Within HISS, Al substituting for Ga in Ga2S2Se in I41md (1 in 12) is found to have a calculated largest energy gap near the Fermi level of 4.002 eV and a calculated energy gap between occupied and unoccupied states of 4.002 eV.
A neutral Sn-on-Hf antisite (Sn_Hf) (13-fold site) in hexagonal Hf6RhSn2 in P-62m (27-atom cell) was studied in HSE06, where its near-Fermi-level density of states (DOS, window half-width ≈ 0.4 eV) equals 0.554 states/eV per atom.
The (100) surface of HgTlCl in P4/nmm (6.5 Å film) was studied in TASK, where its calculated min. direct gap equals 3.881 eV.
the (100) orthorhombic ZrRh2 surface in Pnma (11.1 Å film) was studied in vdW-DF-cx, where its vacuum work function equals 4.1 eV.